1. gas-phase electron-impact reaction e + Co(SiH3)(CO)2 → Co(SiH3)(CO)⁺ + CO + 2e with rearrangement of the cation: B2GP-PLYP-D3(BJ)//ωB97X-D3(BJ) (remark: not checked against measurements; a ground state's spin is unsure) thermochemical threshold energy at 0 K 8.65 eV
2. gas-phase ion-pair formation e⁻ + Ti(OMe)4(OMe2) → Ti(OMe)4⁻ + Me2O⁺ + e⁻: r²SCAN-D4//ωB97X-D3(BJ) (remark: not checked against measurements) thermochemical threshold energy at 0 K 9.79 eV
3. gas-phase dissociative ionization e⁻ + Ti(tBu)(OMe)3 → Ti(OMe)3 + tBu⁺ + 2 e⁻: r²SCAN-D4//ωB97X-D3(BJ) (remark: not checked against measurements) thermochemical threshold energy at 0 K 8.81 eV
4. the gas-phase ion-pair formation e⁻ + Hf(NiPr2)(OMe)3 → Hf(NiPr2)(OMe)2⁺ (rearranged) + OCH3⁻ + e⁻: r²SCAN-D4//ωB97X-D3(BJ) (remark: not checked against measurements) thermochemical threshold energy at 0 K 8.81 eV
5. gas-phase dissociative electron attachment e⁻ + SnH3(OSiMe3) → SnH3 + OSiMe3⁻: CCSD(T)//ωB97X-D3(BJ) (remark: not checked against measurements) thermochemical threshold energy at 0 K 1.13 eV
6. gas-phase ion-pair formation e⁻ + HfH(NMe2)2 → HfH(NMe2)⁻ + NMe2⁺ (rearranged) + e⁻: r²SCAN-D4//ωB97X-D3(BJ) (remark: not checked against measurements) thermochemical threshold energy at 0 K 9.76 eV
7. the gas-phase ion-pair formation e⁻ + Hf(allyl)(NMe2)3 → Hf(allyl)(NMe2)2⁺ + NMe2⁻ + e⁻: r²SCAN-D4//ωB97X-D3(BJ) (remark: not checked against measurements) thermochemical threshold energy at 0 K 8.34 eV
8. gas-phase dissociative ionization e⁻ + PMe2(tBu) → PMe2 + tBu⁺ + 2 e⁻: B2GP-PLYP-D3(BJ)//ωB97X-D3(BJ) (remark: not checked against measurements) thermochemical threshold energy at 0 K 9.45 eV